Compound & Space group & Theory & E_f [eV/atom] \\
\hline
LiMg3Pd4Sb4 & P-43m & DFT-r2SCAN & -0.64 \\
Ga2IBr4Cl3 & P2 & rev-vdW-DF2 & -0.75 \\
BiThTe (bismuth thorium telluride) & I4/mmm & r²SCAN+rVV10 & -1.06 \\
CaRu2As2 & I4/mmm & DFT-r2SCAN & -0.74 \\
Y2CH & I4_1/amd & DFT-r2SCAN & -0.51 \\
LiBiOF2 & P4/nmm & DFT-r2SCAN & -2.40 \\
BaCrF8 (barium chromium fluoride) & P-1 & r²SCAN+rVV10 & -2.77 \\
intermetallic NaLiHg2 & Cmcm & DFT-r2SCAN & -0.29 \\
LiYGe (lithium yttrium germanide) & Pnma & DFT-r2SCAN & -0.81 \\
DySc(BO3)2 & C2 & DFT-r2SCAN & -3.29 \\
intermetallic Ga5Al6 & I4/mmm & DFT-r2SCAN & 0.07 \\
potassium sodium hexafluorosilicate (KNaSiF6) & R3 & DFT-r2SCAN & -3.34 \\